DFT results

[RPBE on rescaled r2SCAN geometries] trigonal ditantalum nitride (P-3m1), unsupported nanowire of diameter 0.79 nm with its axis along [0001], made, 18 atoms/cell, cell formula Ta12N6, 300 K, I ∥ wire axis (remark: not checked against measurements): G_ball = 1.12 G₀, ballistic conductance per unit cross-sectional area = 0.173 ×10¹⁵ S/m², ballistic conductance per area normalized to the bulk value = 0.194, σ/σ_bulk in the constant relaxation time approximation with τ = τ_bulk = 0.0416, percentage of ballistic conductance carried by majority-spin electrons = 48 %
[r2SCAN] Pt2Si (I4/mmm), free-standing 0.63 nm diameter [001] nanowire, 12 atoms per repeat, as Pt8Si4, 300 K, current along the wire (remark: not checked against measurements): ballistic Landauer conductance at μ − EF = -0.2 eV = 1.97 G₀, ballistic Landauer conductance at μ − EF = -0.1 eV = 1.89 G₀, ballistic Landauer conductance at μ − EF = +0.1 eV = 2.90 G₀, ballistic Landauer conductance at μ − EF = +0.2 eV = 2.30 G₀
[r2SCAN] cubic zirconium nitride (Fm-3m), unsupported nanowire of diameter 0.45 nm with its axis along [100], made, 6 atoms/cell, cell formula Zr3N3, 300 K, I ∥ wire axis (remark: not checked against measurements; magnetic here, unlike the bulk, perhaps spuriously; another spin state competes): ballistic Landauer conductance at μ − EF = -0.2 eV = 1.00 G₀, ballistic Landauer conductance at μ − EF = -0.1 eV = 1.09 G₀, ballistic Landauer conductance at μ − EF = +0.1 eV = 1.50 G₀, ballistic Landauer conductance at μ − EF = +0.2 eV = 1.49 G₀
[r2SCAN] tetragonal titanium trialuminide (I4/mmm), unsupported nanowire of diameter 1.06 nm with its axis along [001], made, D0_22, 48-atom repeat unit (Al36Ti12), T = 300 K, axial transport (remark: not checked against measurements; partly reconstructed from the ideal cut; magnetic here, unlike the bulk, perhaps spuriously; functionals differ widely on its moments; another spin state competes): G_ball = 2.69 G₀, ballistic conductance per unit cross-sectional area = 0.238 ×10¹⁵ S/m², ballistic conductance per area normalized to the bulk value = 0.475, σ/σ_bulk in the constant relaxation time approximation with τ = τ_bulk = 0.272, percentage of ballistic conductance carried by majority-spin electrons = 60 %
[PBEsol + non-self-consistent spin-orbit coupling on rescaled r2SCAN geometries] tetragonal Al3Ru2 (I4/mmm), unsupported nanowire of diameter 0.44 nm with its axis along [110], made, 5 atoms/cell, cell formula Al3Ru2, 300 K, I ∥ wire axis (remark: not checked against measurements; functionals differ widely on its moments; its moments gain little, and may vanish with more k-points): ballistic Landauer conductance at μ − EF = -0.2 eV = 2.31 G₀, ballistic Landauer conductance at μ − EF = -0.1 eV = 1.38 G₀, ballistic Landauer conductance at μ − EF = +0.1 eV = 1.63 G₀, ballistic Landauer conductance at μ − EF = +0.2 eV = 1.05 G₀
[RPBE on rescaled r2SCAN geometries] Nb3Al (Pm-3n), free-standing 0.46 nm diameter [110] nanowire, 7 atoms per repeat, as Al2Nb5, 300 K, current along the wire (remark: not checked against measurements): G_ball = 0.826 G₀, ballistic conductance per unit cross-sectional area = 0.376 ×10¹⁵ S/m², ballistic conductance per area normalized to the bulk value = 0.381, σ/σ_bulk in the constant relaxation time approximation with τ = τ_bulk = 0.324, percentage of ballistic conductance carried by majority-spin electrons = 59 %
[r2SCAN] orthorhombic hafnium disilicide (Cmcm), unsupported nanowire of diameter 1.3 nm with its axis along [001], made, 30 atoms/cell, cell formula Hf10Si20, 300 K, I ∥ wire axis (remark: not checked against measurements): ballistic Landauer conductance at μ − EF = -0.2 eV = 4.95 G₀, ballistic Landauer conductance at μ − EF = -0.1 eV = 4.29 G₀, ballistic Landauer conductance at μ − EF = +0.1 eV = 5.94 G₀, ballistic Landauer conductance at μ − EF = +0.2 eV = 8.03 G₀
[r2SCAN] Cu2Al3 (P-3m1), free-standing 0.74 nm diameter [2-1-10] nanowire, 12 atoms per repeat, as Al7Cu5, 300 K, current along the wire (remark: not checked against measurements; partly reconstructed from the ideal cut): G_ball = 5.50 G₀, ballistic conductance per unit cross-sectional area = 1.00 ×10¹⁵ S/m², ballistic conductance per area normalized to the bulk value = 1.83, σ/σ_bulk in the constant relaxation time approximation with τ = τ_bulk = 1.88
[PBEsol + non-self-consistent spin-orbit coupling on rescaled r2SCAN geometries] trigonal Al3Pt2 (P-3m1), unsupported nanowire of diameter 0.44 nm with its axis along [10-10], made, 7 atoms/cell, cell formula Al4Pt3, 300 K, I ∥ wire axis (remark: not checked against measurements; partly reconstructed from the ideal cut): ballistic Landauer conductance at μ − EF = -0.2 eV = 0.990 G₀, ballistic Landauer conductance at μ − EF = -0.1 eV = 0.709 G₀, ballistic Landauer conductance at μ − EF = +0.1 eV = 0.491 G₀, ballistic Landauer conductance at μ − EF = +0.2 eV = 0.982 G₀
[PBEsol on rescaled r2SCAN geometries] hexagonal palladium silicide (P-62m), unsupported nanowire of diameter 0.87 nm with its axis along [2-1-10], made, 27 atoms/cell, cell formula Pd18Si9, 300 K, I ∥ wire axis (remark: not checked against measurements; partly reconstructed from the ideal cut; very sensitive to the Fermi level): ballistic Landauer conductance at μ − EF = -0.2 eV = 2.30 G₀, ballistic Landauer conductance at μ − EF = -0.1 eV = 1.55 G₀, ballistic Landauer conductance at μ − EF = +0.1 eV = 5.60 G₀, ballistic Landauer conductance at μ − EF = +0.2 eV = 3.39 G₀
[RPBE on rescaled r2SCAN geometries] orthorhombic Ru2Si (Pnma), unsupported nanowire of diameter 0.87 nm with its axis along [100], made, 24 atoms/cell, cell formula Ru16Si8, 300 K, I ∥ wire axis (remark: not checked against measurements; partly reconstructed from the ideal cut): ballistic Landauer conductance at μ − EF = -0.2 eV = 3.62 G₀, ballistic Landauer conductance at μ − EF = -0.1 eV = 3.00 G₀, ballistic Landauer conductance at μ − EF = +0.1 eV = 3.35 G₀, ballistic Landauer conductance at μ − EF = +0.2 eV = 4.13 G₀
[PBEsol on rescaled r2SCAN geometries] orthorhombic palladium monosilicide (Pnma), unsupported nanowire of diameter 0.87 nm with its axis along [010], made, 14 atoms/cell, cell formula Pd7Si7, 300 K, I ∥ wire axis (remark: not checked against measurements): G_ball = 3.98 G₀, ballistic conductance per unit cross-sectional area = 0.519 ×10¹⁵ S/m², ballistic conductance per area normalized to the bulk value = 1.04, σ/σ_bulk in the constant relaxation time approximation with τ = τ_bulk = 0.576
[PBEsol] cubic cobalt aluminide (Pm-3m), unsupported nanowire of diameter 2.11 nm with its axis along [100], made, 88 atoms/cell, cell formula Al44Co44, 300 K, I ∥ wire axis (remark: not checked against measurements; another spin state competes): ballistic Landauer conductance at μ − EF = -0.2 eV = 26.9 G₀, ballistic Landauer conductance at μ − EF = -0.1 eV = 26.7 G₀, ballistic Landauer conductance at μ − EF = +0.1 eV = 27.1 G₀, ballistic Landauer conductance at μ − EF = +0.2 eV = 32.1 G₀
[r2SCAN] cubic tantalum (Im-3m), unsupported nanowire of diameter 1.97 nm with its axis along [111], made, 48 atoms/cell, 300 K, I ∥ wire axis (remark: not checked against measurements; its moments are unsure; another spin state competes; the k-mesh may miscount a channel): G_ball = 25.9 G₀, ballistic conductance per unit cross-sectional area = 0.661 ×10¹⁵ S/m², ballistic conductance per area normalized to the bulk value = 0.388, σ/σ_bulk in the constant relaxation time approximation with τ = τ_bulk = 0.189
[r2SCAN] Re (P63/mmc), free-standing 0.48 nm diameter [10-10] nanowire, 6 atoms per repeat, 300 K, current along the wire (remark: not checked against measurements; magnetic here, unlike the bulk, perhaps spuriously; functionals differ widely on its moments; another spin state competes; another spin state is nearly tied, and may conduct very differently): ballistic Landauer conductance at μ − EF = -0.2 eV = 1.96 G₀, ballistic Landauer conductance at μ − EF = -0.1 eV = 2.09 G₀, ballistic Landauer conductance at μ − EF = +0.1 eV = 1.33 G₀, ballistic Landauer conductance at μ − EF = +0.2 eV = 1.01 G₀
[PBEsol on rescaled r2SCAN geometries] cubic AlOs (Pm-3m), unsupported nanowire of diameter 0.83 nm with its axis along [100], made, 12 atoms/cell, cell formula Al6Os6, 300 K, I ∥ wire axis (remark: not checked against measurements; functionals differ widely on its moments; its moments gain little, and may vanish with more k-points): G_ball = 8.73 G₀, ballistic conductance per unit cross-sectional area = 1.26 ×10¹⁵ S/m², ballistic conductance per area normalized to the bulk value = 0.993, σ/σ_bulk in the constant relaxation time approximation with τ = τ_bulk = 0.580
[RPBE on rescaled r2SCAN geometries] cubic gold (Fm-3m), unsupported nanowire of diameter 2.05 nm with its axis along [110], made, 55 atoms/cell, 300 K, I ∥ wire axis (remark: not checked against measurements): G_ball = 36.8 G₀, ballistic conductance per unit cross-sectional area = 0.833 ×10¹⁵ S/m², ballistic conductance per area normalized to the bulk value = 0.954, σ/σ_bulk in the constant relaxation time approximation with τ = τ_bulk = 0.876
[RPBE on rescaled r2SCAN geometries] orthorhombic iridium monosilicide (Pnma), unsupported nanowire of diameter 1.05 nm with its axis along [010], made, 20 atoms/cell, cell formula Ir10Si10, 300 K, I ∥ wire axis (remark: not checked against measurements; functionals differ widely on its moments; its moments gain little, and may vanish with more k-points): ballistic Landauer conductance at μ − EF = -0.2 eV = 4.69 G₀, ballistic Landauer conductance at μ − EF = -0.1 eV = 4.39 G₀, ballistic Landauer conductance at μ − EF = +0.1 eV = 6.21 G₀, ballistic Landauer conductance at μ − EF = +0.2 eV = 7.29 G₀
[RPBE on rescaled r2SCAN geometries] cubic hafnium nitride (Fm-3m), unsupported nanowire of diameter 0.62 nm with its axis along [100], made, 12 atoms/cell, cell formula Hf6N6, 300 K, I ∥ wire axis (remark: not checked against measurements): G_ball = 4.99 G₀, ballistic conductance per unit cross-sectional area = 1.24 ×10¹⁵ S/m², ballistic conductance per area normalized to the bulk value = 1.19, σ/σ_bulk in the constant relaxation time approximation with τ = τ_bulk = 0.834
[r2SCAN] orthorhombic dinickel silicide (Pnma), unsupported nanowire of diameter 0.64 nm with its axis along [100], made, 15 atoms/cell, cell formula Ni10Si5, 300 K, I ∥ wire axis (remark: not checked against measurements; partly reconstructed from the ideal cut; magnetic here, unlike the bulk, perhaps spuriously; functionals differ widely on its moments): ballistic Landauer conductance at μ − EF = -0.2 eV = 2.17 G₀, ballistic Landauer conductance at μ − EF = -0.1 eV = 2.36 G₀, ballistic Landauer conductance at μ − EF = +0.1 eV = 2.51 G₀, ballistic Landauer conductance at μ − EF = +0.2 eV = 2.59 G₀
[PBEsol on rescaled r2SCAN geometries] TaN (Fm-3m), free-standing 0.99 nm diameter [100] nanowire, 32 atoms per repeat, as Ta16N16, 300 K, current along the wire (remark: not checked against measurements; functionals differ widely on its moments): ballistic Landauer conductance at μ − EF = -0.2 eV = 8.99 G₀, ballistic Landauer conductance at μ − EF = -0.1 eV = 8.54 G₀, ballistic Landauer conductance at μ − EF = +0.1 eV = 8.28 G₀, ballistic Landauer conductance at μ − EF = +0.2 eV = 7.37 G₀
[r2SCAN] tetragonal ditantalum silicide (I4/mcm), unsupported nanowire of diameter 0.98 nm with its axis along [001], made, 24 atoms/cell, cell formula Ta16Si8, 300 K, I ∥ wire axis (remark: not checked against measurements; partly reconstructed from the ideal cut; magnetic here, unlike the bulk, perhaps spuriously; functionals differ widely on its moments): ballistic Landauer conductance at μ − EF = -0.2 eV = 3.25 G₀, ballistic Landauer conductance at μ − EF = -0.1 eV = 2.38 G₀, ballistic Landauer conductance at μ − EF = +0.1 eV = 2.58 G₀, ballistic Landauer conductance at μ − EF = +0.2 eV = 2.71 G₀
[PBEsol on rescaled r2SCAN geometries] Mo3Si (Pm-3n), free-standing 0.43 nm diameter [110] nanowire, 7 atoms per repeat, as Mo5Si2, 300 K, current along the wire (remark: not checked against measurements; functionals differ widely on its moments): ballistic Landauer conductance at μ − EF = -0.2 eV = 0.0372 G₀, ballistic Landauer conductance at μ − EF = -0.1 eV = 0.0008 G₀, ballistic Landauer conductance at μ − EF = +0.1 eV = 0.0012 G₀, ballistic Landauer conductance at μ − EF = +0.2 eV = 0.0541 G₀
[r2SCAN on rescaled PBEsol geometries] hexagonal cobalt (P6_3/mmc), unsupported nanowire of diameter 1.19 nm with its axis along [10-10], made, 46 atoms/cell, 300 K, I ∥ wire axis (remark: not checked against measurements; a lower magnetic state may have been missed): G_ball = 11.6 G₀, ballistic conductance per unit cross-sectional area = 0.786 ×10¹⁵ S/m², ballistic conductance per area normalized to the bulk value = 0.764, σ/σ_bulk in the constant relaxation time approximation with τ = τ_bulk = 0.719, percentage of ballistic conductance carried by majority-spin electrons = 53 %
[PBEsol on rescaled r2SCAN geometries] trigonal Al3Ni2 (P-3m1), unsupported nanowire of diameter 1.19 nm with its axis along [0001], made, 40 atoms/cell, cell formula Al24Ni16, 300 K, I ∥ wire axis (remark: not checked against measurements): G_ball = 9.21 G₀, ballistic conductance per unit cross-sectional area = 0.644 ×10¹⁵ S/m², ballistic conductance per area normalized to the bulk value = 1.39, σ/σ_bulk in the constant relaxation time approximation with τ = τ_bulk = 0.869
[RPBE on rescaled r2SCAN geometries] RuSi (Pm-3m), free-standing 0.87 nm diameter [111] nanowire, 24 atoms per repeat, as Ru12Si12, 300 K, current along the wire (remark: not checked against measurements): G_ball = 6.85 G₀, ballistic conductance per unit cross-sectional area = 0.881 ×10¹⁵ S/m², ballistic conductance per area normalized to the bulk value = 1.98, σ/σ_bulk in the constant relaxation time approximation with τ = τ_bulk = 0.687
[r2SCAN] cubic platinum dialuminide (Fm-3m), unsupported nanowire of diameter 0.56 nm with its axis along [110], made, 6 atoms/cell, cell formula Al4Pt2, 300 K, I ∥ wire axis (remark: not checked against measurements; partly reconstructed from the ideal cut; very sensitive to the Fermi level): ballistic Landauer conductance at μ − EF = -0.2 eV = 2.00 G₀, ballistic Landauer conductance at μ − EF = -0.1 eV = 1.67 G₀, ballistic Landauer conductance at μ − EF = +0.1 eV = 3.57 G₀, ballistic Landauer conductance at μ − EF = +0.2 eV = 2.36 G₀
[PBEsol + non-self-consistent spin-orbit coupling on rescaled r2SCAN geometries] orthorhombic rhodium silicide (Pnma), unsupported nanowire of diameter 0.84 nm with its axis along [001], made, 26 atoms/cell, cell formula Rh13Si13, 300 K, I ∥ wire axis (remark: not checked against measurements; partly reconstructed from the ideal cut): ballistic Landauer conductance at μ − EF = -0.2 eV = 2.47 G₀, ballistic Landauer conductance at μ − EF = -0.1 eV = 2.92 G₀, ballistic Landauer conductance at μ − EF = +0.1 eV = 2.22 G₀, ballistic Landauer conductance at μ − EF = +0.2 eV = 1.28 G₀
[RPBE on rescaled r2SCAN geometries] orthorhombic AlCu3 (Pmmn), unsupported nanowire of diameter 0.77 nm with its axis along [010], made, 20 atoms per axial period (Al5Cu15), b longer than a, at 300 K, conduction along the wire axis (remark: not checked against measurements): G_ball = 5.68 G₀, ballistic conductance per unit cross-sectional area = 0.898 ×10¹⁵ S/m², ballistic conductance per area normalized to the bulk value = 0.942, σ/σ_bulk in the constant relaxation time approximation with τ = τ_bulk = 0.630
[PBEsol + non-self-consistent spin-orbit coupling on rescaled r2SCAN geometries] trigonal Al3Pd2 (P-3m1), unsupported nanowire of diameter 0.44 nm with its axis along [10-10], made, 7 atoms/cell, cell formula Al4Pd3, 300 K, I ∥ wire axis (remark: not checked against measurements; partly reconstructed from the ideal cut; very sensitive to the Fermi level; run without spin, though it may be magnetic): G_ball = 1.10 G₀, ballistic conductance per unit cross-sectional area = 0.561 ×10¹⁵ S/m², ballistic conductance per area normalized to the bulk value = 0.990, σ/σ_bulk in the constant relaxation time approximation with τ = τ_bulk = 0.632